With HSE06, we obtain for Sr3RhC3P2N [Pm] an average nearest-neighbor distance at the 3-coordinate Rh site of 1.876 Å.